| Formula | Space group | Case | Method | Remark | Result |
|---|---|---|---|---|---|
| AgIn2NiPd | #156 | at 12 GPa | r²SCAN | - | resistivity from phonons at 300 K (in the basal plane) 7.597 μΩ cm; resistivity from phonons at 300 K (along c) 12.55 μΩ cm; electron-phonon coupling constant λ 0.363; electrons' mean free path at 300 K 11.04 nm |
| GaLaNPt | #129 | - | r²SCAN | - | resistivity from phonons at 300 K (in the basal plane) 26.47 μΩ cm; resistivity from phonons at 300 K (along c) 51.28 μΩ cm; electron-phonon coupling constant λ 0.633; electrons' mean free path at 300 K 6.664 nm |
| YHfAl | P4/nmm | - | r²SCAN | - | resistivity from phonons at 300 K (in the basal plane) 70.34 μΩ cm; resistivity from phonons at 300 K (along c) 95.09 μΩ cm; electron-phonon coupling constant λ 0.540; electrons' mean free path at 300 K 2.984 nm |
| HfPtSr | #129 | - | r²SCAN | - | resistivity from phonons at 300 K (in the basal plane) 23.25 μΩ cm; resistivity from phonons at 300 K (along c) 171.5 μΩ cm; electron-phonon coupling constant λ 0.330; electrons' mean free path at 300 K 6.393 nm |
| NiRuSc2 | #123 | - | r²SCAN | - | resistivity from phonons at 300 K (in the basal plane) 8.362 μΩ cm; resistivity from phonons at 300 K (along c) 4.911 μΩ cm; electron-phonon coupling constant λ 0.114; electrons' mean free path at 300 K 26.31 nm |
| InNbTa2 | #123 | - | r²SCAN | - | resistivity from phonons at 300 K (in the basal plane) 24.40 μΩ cm; resistivity from phonons at 300 K (along c) 45.96 μΩ cm; electron-phonon coupling constant λ 0.351; electrons' mean free path at 300 K 6.146 nm |
| C2NbSiTi2 | #186 | - | r²SCAN | - | resistivity from phonons at 300 K (in the basal plane) 15.13 μΩ cm; resistivity from phonons at 300 K (along c) 29.79 μΩ cm; electron-phonon coupling constant λ 0.299; electrons' mean free path at 300 K 10.23 nm |
| Co2P2Ta | #164 | same cell size and shape as ZrCo2P2 | GGA-PBEsol | - | resistivity from phonons at 300 K (in the basal plane) 31.26 μΩ cm; resistivity from phonons at 300 K (along c) 22.66 μΩ cm; electron-phonon coupling constant λ 0.378; electrons' mean free path at 300 K 5.248 nm |
| HfMoN2 | #149 | - | GGA-PBEsol | - | resistivity from phonons at 300 K (in the basal plane) 58.91 μΩ cm; resistivity from phonons at 300 K (along c) 65.40 μΩ cm; electron-phonon coupling constant λ 0.600; electrons' mean free path at 300 K 4.171 nm |
| Zn4Pt2GaSi | P-6m2 | - | r²SCAN | - | resistivity from phonons at 300 K (in the basal plane) 7.786 μΩ cm; resistivity from phonons at 300 K (along c) 71.42 μΩ cm; electron-phonon coupling constant λ 0.270; electrons' mean free path at 300 K 17.78 nm |
| NiScSi | #189 | same cell size and shape as ScNiAl | r²SCAN | - | resistivity from phonons at 300 K (in the basal plane) 46.27 μΩ cm; resistivity from phonons at 300 K (along c) 19.07 μΩ cm; electron-phonon coupling constant λ 0.238; electrons' mean free path at 300 K 8.143 nm |
| AlAu2Sr | #166 | same cell size and shape as SrPt2Al | r²SCAN | - | resistivity from phonons at 300 K (in the basal plane) 7.992 μΩ cm; resistivity from phonons at 300 K (along c) 73.18 μΩ cm; electron-phonon coupling constant λ 0.423; electrons' mean free path at 300 K 10.02 nm |
| AlCuNiZn | #99 | same cell size and shape as PdCuZnAl | r²SCAN | - | resistivity from phonons at 300 K (in the basal plane) 8.494 μΩ cm; resistivity from phonons at 300 K (along c) 9.545 μΩ cm; electron-phonon coupling constant λ 0.390; electrons' mean free path at 300 K 11.09 nm |
| TaRh2Zn | I4/mmm | - | r²SCAN | - | resistivity from phonons at 300 K (in the basal plane) 40.25 μΩ cm; resistivity from phonons at 300 K (along c) 5.952 μΩ cm; electron-phonon coupling constant λ 0.255; electrons' mean free path at 300 K 12.30 nm |
| CInZr2 | #160 | same cell size and shape as Nb2InC | r²SCAN | - | resistivity from phonons at 300 K (in the basal plane) 8.590 μΩ cm; resistivity from phonons at 300 K (along c) 63.08 μΩ cm; electron-phonon coupling constant λ 0.151; electrons' mean free path at 300 K 17.55 nm |
| PtAg | P63/mmc | - | GGA-PBEsol | - | resistivity from phonons at 300 K (in the basal plane) 3.936 μΩ cm; resistivity from phonons at 300 K (along c) 4.686 μΩ cm; electron-phonon coupling constant λ 0.196; electrons' mean free path at 300 K 24.76 nm |
| TiHfN2 | R-3m | - | GGA-PBEsol | - | resistivity from phonons at 300 K (in the basal plane) 16.26 μΩ cm; resistivity from phonons at 300 K (along c) 17.91 μΩ cm; electron-phonon coupling constant λ 0.689; electrons' mean free path at 300 K 4.328 nm |
| Y2SbTe | R3m | - | r²SCAN | - | resistivity from phonons at 300 K (in the basal plane) 47.75 μΩ cm; resistivity from phonons at 300 K (along c) 176.2 μΩ cm; electron-phonon coupling constant λ 0.423; electrons' mean free path at 300 K 4.054 nm |
| Al3Hf2Mo | #166 | - | r²SCAN | - | resistivity from phonons at 300 K (in the basal plane) 49.47 μΩ cm; resistivity from phonons at 300 K (along c) 22.71 μΩ cm; electron-phonon coupling constant λ 0.432; electrons' mean free path at 300 K 4.394 nm |
| HfTiSi | I4/mmm | - | r²SCAN | - | resistivity from phonons at 300 K (in the basal plane) 33.09 μΩ cm; resistivity from phonons at 300 K (along c) 36.32 μΩ cm; electron-phonon coupling constant λ 0.513; electrons' mean free path at 300 K 3.645 nm |
| C2N3Nb4W | #187 | - | r²SCAN | - | resistivity from phonons at 300 K (in the basal plane) 22.63 μΩ cm; resistivity from phonons at 300 K (along c) 78.75 μΩ cm; electron-phonon coupling constant λ 0.307; electrons' mean free path at 300 K 6.359 nm |
| AgCaCu | #129 | same cell size and shape as CaMgCu | r²SCAN | - | resistivity from phonons at 300 K (in the basal plane) 8.323 μΩ cm; resistivity from phonons at 300 K (along c) 27.98 μΩ cm; electron-phonon coupling constant λ 0.176; electrons' mean free path at 300 K 19.02 nm |
| CuHfTi | #107 | - | r²SCAN | - | resistivity from phonons at 300 K (in the basal plane) 29.61 μΩ cm; resistivity from phonons at 300 K (along c) 47.13 μΩ cm; electron-phonon coupling constant λ 0.332; electrons' mean free path at 300 K 6.477 nm |
| Au5Cu | P4/mmm | - | GGA-PBEsol | - | resistivity from phonons at 300 K (in the basal plane) 2.718 μΩ cm; resistivity from phonons at 300 K (along c) 2.949 μΩ cm; electron-phonon coupling constant λ 0.181; electrons' mean free path at 300 K 32.08 nm |
| Cu2Pd | #139 | - | GGA-PBEsol | - | resistivity from phonons at 300 K (in the basal plane) 2.369 μΩ cm; resistivity from phonons at 300 K (along c) 2.058 μΩ cm; electron-phonon coupling constant λ 0.104; electrons' mean free path at 300 K 45.63 nm |
| W5MoSi2 | P-4m2 | - | r²SCAN | - | resistivity from phonons at 300 K (in the basal plane) 13.88 μΩ cm; resistivity from phonons at 300 K (along c) 14.41 μΩ cm; electron-phonon coupling constant λ 0.446; electrons' mean free path at 300 K 7.451 nm |
| AsGa2N | #156 | -1% (0001) biaxial strain | GGA-PBEsol | - | resistivity from phonons at 300 K (in the basal plane) 31.23 μΩ cm; resistivity from phonons at 300 K (along c) 55.55 μΩ cm; electron-phonon coupling constant λ 0.283; electrons' mean free path at 300 K 12.39 nm |
| N4V3W | #156 | - | GGA-PBEsol | doubtful | resistivity from phonons at 300 K (in the basal plane) 91.71 μΩ cm; electrons' mean free path at 300 K 1.732 nm |
| AlSiSr | #109 | same cell size and shape as SrGaSi | GGA-PBEsol | - | resistivity from phonons at 300 K (in the basal plane) 67.44 μΩ cm; resistivity from phonons at 300 K (along c) 73.17 μΩ cm; electron-phonon coupling constant λ 0.857; electrons' mean free path at 300 K 3.032 nm |
| GeLu3S2 | #164 | same cell size and shape as Sc3GeS2 | r²SCAN | - | resistivity from phonons at 300 K (in the basal plane) 25.45 μΩ cm; resistivity from phonons at 300 K (along c) 29.58 μΩ cm; electron-phonon coupling constant λ 0.358; electrons' mean free path at 300 K 7.485 nm |
| VMo | P4/mmm | 3 + 3 superlattice | r²SCAN | - | resistivity from phonons at 300 K (in the basal plane) 9.225 μΩ cm; resistivity from phonons at 300 K (along c) 16.83 μΩ cm; electron-phonon coupling constant λ 0.478; electrons' mean free path at 300 K 7.585 nm |
| InLi2Pt | #123 | same cell size and shape as PtAu2In | GGA-PBEsol | - | resistivity from phonons at 300 K (in the basal plane) 12.65 μΩ cm; resistivity from phonons at 300 K (along c) 21.55 μΩ cm; electron-phonon coupling constant λ 0.522; electrons' mean free path at 300 K 7.781 nm |